Calculated properties

Calculations on EuCo4P3 (P4/mmm, tetragonal) with MS-PBEl yield a net moment of 0.86 μB per atom.
With HSE06, we obtain for MoTiSSe3 (Pm) (on the lattice of HfTiSSe3) a net moment of 0.33 μB per atom.
With LDA, we obtain for Bi2FeScO6 (P4/mmm, tetragonal) (fixed Bi2FeAlO6 cell) a net moment of 0.13 μB per atom.
With PBEsol, we obtain for Mn2S3 (R-3c, rhombohedral) a net moment of 0.00 μB per atom.
With HSE06, we obtain for CrPt12Zn3 (P4/mmm, tetragonal) (-1.5% (001) biaxial strain, out-of-plane dimension fixed) a net moment of 0.16 μB per atom.
Calculations on MnPd3Ag4 (Immm, orthorhombic) with BEEF-vdW yield a net moment of 0.58 μB per atom.
With PBEsol, we obtain for HfRhCoGa (F-43m, cubic) (+3.6% [110]/[001] shear strain) a net moment of 0.22 μB per atom.
With PBEsol, we obtain for Sc5MnPd4 (P4/mmm, tetragonal) (alternating spin-up and spin-down (110) planes) a net moment of 0.00 μB per atom.
With SCAN+rVV10, we obtain for Ni3Pd3AgBi (Amm2, orthorhombic) (moments aligned ferromagnetically) a net moment of 0.19 μB per atom.
With WC, we obtain for VPbGe (P3112) (remark: doubtful: the smearing may have much effect on the result) a net moment of 0.07 μB per atom.
Calculations on Ba2ScFeO6 (P4/mmm) (spins parallel) with r2SCAN yield a net moment of 0.33 μB per atom.
Calculations on YMnFeSi2 (F222, orthorhombic) (at a pressure of 12 GPa) with SOGGA yield a net moment of 0.48 μB per atom.
With PBEsol, we obtain for KMn2Cl7 (Cmmm, orthorhombic) (remark: not the ground state) a net moment of 0.80 μB per atom.
Calculations on MnS2 (P-3m1, trigonal) ((0001) biaxial strain, ε = +3.6%) with rev-vdW-DF2+SOC yield a net moment of 0.96 μB per atom.
With LDA+SOC, we obtain for MnCo2Ni9 (P4/mmm) a net moment of 1.00 μB per atom.
Calculations on CrSn2 (P6222, hexagonal) ((0001) biaxial strain, ε = -0.75%) with PBEsol yield a net moment of 0.79 μB per atom.